Task: estimate the HSE06 result for Mg on Ti's site next to a vacancy of O in rutile TiO2 (P42/mnm) (remark: sensitive to the host's soft mode).
Answer: transition level above valence band (0/-1) 3.14 eV and transition level below conduction band (0/-1) 0.24 eV

Task: estimate the r2SCAN with HSE06 band edges result for Se at the S position (SeS) in Bi3In4S10 (P-1, No. 2) (lattice site 2i, frac. coords [0.37, 0.52, 0.9]).
Answer: transition level above valence band (+2/0) 0.62 eV and transition level below conduction band (+2/0) 0.96 eV

Q: What does HSE06 give for Al vacancy in Mg2Al2S5 (P-3m1) (remark: further charges may be stable)?
A: The transition level above valence band (+1/-1) is 0.86 eV, the transition level below conduction band (+1/-1) is 2.07 eV, the transition level above valence band (-1/-3) is 1.52 eV and the transition level below conduction band (-1/-3) is 1.42 eV.

Task: estimate the HSE06 result for a vacant Ag site (VAg) in C6H4Ag2N8 (Pna21, No. 33) (site 4a: 0.15 0.79 0.39) (remark: further charges may be stable).
Answer: transition level above valence band (0/-1) 0.78 eV and transition level below conduction band (0/-1) 2.07 eV

Task: estimate the r2SCAN+rVV10 with HSE06 band edges result for a vacant Na site (VNa) in NaPrTe2 (Fd-3m, No. 227) (remark: further charges may be stable; 4f levels left out).
Answer: transition level above valence band (0/-1) 0.05 eV and transition level below conduction band (0/-1) 1.58 eV

Q: What does r2SCAN with HSE06 band edges give for O at the P position (OP) in cadmium germanium phosphide chalcopyrite?
A: The transition level above valence band (+1/0) is 0.81 eV, the transition level below conduction band (+1/0) is 0.85 eV, the transition level above valence band (0/-1) is 0.86 eV and the transition level below conduction band (0/-1) is 0.81 eV.

Task: estimate the r2SCAN with HSE06 band edges result for O vacancy in delafossite AgScO2 (R-3m) (remark: further charges may be stable).
Answer: transition level above valence band (+2/+1) 1.05 eV, transition level below conduction band (+2/+1) 2.46 eV, transition level above valence band (+1/0) 1.68 eV and transition level below conduction band (+1/0) 1.84 eV

Q: What does r2SCAN give for C at the O position (CO) in alpha-quartz silica?
A: The transition level above valence band (+2/0) is 0.99 eV, the transition level above valence band (0/-1) is 4.23 eV and the transition level above valence band (-1/-2) is 4.89 eV.

Task: estimate the DD-RSH-CAM result for a vacant O site (VO) in magnesium selenate (Pnma, No. 62) (4c position, (x, y, z) = (0.12, 0.25, 0.79)) (remark: further charges may be stable).
Answer: transition level above valence band (+1/0) 3.10 eV and transition level below conduction band (+1/0) 5.35 eV

Q: What does r2SCAN with HSE06 band edges give for interstitial S in Y2ZnS4 (Pnma) (remark: further charges may be stable)?
A: The transition level above valence band (+4/+2) is 0.21 eV, the transition level below conduction band (+4/+2) is 3.17 eV, the transition level above valence band (+2/0) is 0.47 eV, the transition level below conduction band (+2/0) is 2.91 eV, the transition level above valence band (0/-2) is 2.17 eV and the transition level below conduction band (0/-2) is 1.21 eV.

Q: What does HSE06 give for the Sr–N complex (SrLa–NO) in hexagonal lanthanum oxide (remark: N_O–Sr_La(+6) may not be converged; the host may rearrange around N_O–Sr_La(+4); N_O–Sr_La(+4) may not be converged)?
A: The transition level above valence band (+6/+4) is 0.49 eV and the transition level below conduction band (+6/+4) is 4.81 eV.

Task: estimate the r2SCAN+rVV10 with HSE06 band edges result for La on Sr's site in Rb2SrThS4 (P2/m) (remark: further charges may be stable).
Answer: transition level above valence band (+1/0) 2.89 eV and transition level below conduction band (+1/0) 0.32 eV

Q: What does HSE06 give for a native Hf interstitial (Hf_i) in Sr2Hf3O8 (C2/m, No. 12)?
A: The transition level above valence band (+4/+3) is 4.13 eV, the transition level below conduction band (+4/+3) is 1.82 eV, the transition level above valence band (+1/0) is 5.18 eV, the transition level below conduction band (+1/0) is 0.77 eV, the transition level above valence band (0/-1) is 5.27 eV and the transition level below conduction band (0/-1) is 0.68 eV.

Q: What does r2SCAN+rVV10 with HSE06 band edges give for interstitial Ge in GeSb2Te4 (R3m) (remark: further charges may be stable)?
A: The transition level above valence band (+2/-2) is 0.30 eV and the transition level below conduction band (+2/-2) is 0.10 eV.

Task: estimate the r2SCAN with HSE06 band edges result for Lu vacancy in zircon-type LuVO4 (I41/amd) (remark: further charges may be stable).
Answer: transition level above valence band (-1/-2) 1.78 eV, transition level below conduction band (-1/-2) 2.70 eV, transition level above valence band (-2/-3) 1.91 eV and transition level below conduction band (-2/-3) 2.57 eV

Task: estimate the r2SCAN+rVV10 with HSE06 band edges result for F at the Se position (FSe) in WMoSe2S2 (P-6m2, No. 187).
Answer: transition level above valence band (+1/0) 0.88 eV and transition level below conduction band (+1/0) 0.37 eV